First-principles data

Crystal, Case, Theory, Remark, Result
a-SiO₂ (low density) containing one interstitial Mo atom, "charge 0, mean over cells' lowest sites", r²SCAN, the glass is a bond-switching model, Bader partial charge of molybdenum 0.93 e; total magnetic moment 4 μB
surface reaction SiH₂Cl₂(ads) → SiH₂Cl(ads) + Cl(ads) on Co/Si-terminated CoSi(100) initially covered with CH₂CHCH₂ at 3.4 per nm², 1.17 nm² cell, optB88-vdW//rev-vdW-DF2, "the same calculation in rev-vdW-DF2 missed its lab check on clean surfaces' barriers; the layer rearranges into a higher form than its reference, and a lower one may exist; an adsorbed state may be short-lived; it may split as it lands; the saddle has no imaginary mode on a rigid slab", energy barrier for the surface reaction from the adsorbed initial state 0.41 eV
anatase TiO₂(101) after fluorination to 10.3 F nm⁻², "reaction Ti* + 4 F* + 4 HI(g) → Ti vacancy + TiI4(g) + 4 HF(g) at a top Ti atom (originally bonded to 4 O and 2 F), 1.16 nm² cell", r2SCAN+rVV10, this method missed its lab check on which materials etch, overall reaction energy per atom removed 4.76 eV
Mg/Mo co-doped tetragonal HfO₂ (P42/nmc) with 3.12% Mg and 3.12% Mo on the cation sites, "stress-free, one quasi-random Hf30MgMoO64 cell", GGA-PBEsol, "the same calculation in r2SCAN+rVV10 missed its lab check; the tetragonal cell is distorted, and is tetragonal only on average; the cell is held, and may deform if free", "⟨ε^S⟩, static relative permittivity 50.8; smallest principal static relative permittivity, strain-clamped 20.1; intermediate principal static κ at fixed strain 58.5; highest principal static relative permittivity at constant strain 73.8"